Mg₂O₇Si₂Sr (Imm2) by DFT (PBEsol) (remark: without LO-TO splitting) -> highest Γ-point phonon frequency 857 1/cm
GaIrRuTi (F4̄3m) by r2SCAN meta-GGA -> longitudinal sound speed in the polycrystalline material 5.925 km/s, transverse elastic wave velocity in the polycrystal 3.313 km/s, Debye temperature from elastic constants 455.0 K
FeO₇P₂Zn (P1) by r2SCAN meta-GGA -> density 4.009 g/cc, average distance from each atom to its closest neighbor 1.604 Å, lattice parameter a 4.527 Å, lattice parameter c 5.589 Å, average bond length from Fe to its 6 closest atoms 2.184 Å, average bond length from Zn to its 6 closest atoms 2.169 Å
Ag₂BaP₂ (I4/mmm) by AM05 (remark: doubtful: it includes the strain energy of another functional's geometry) -> heat of formation -0.48 eV/atom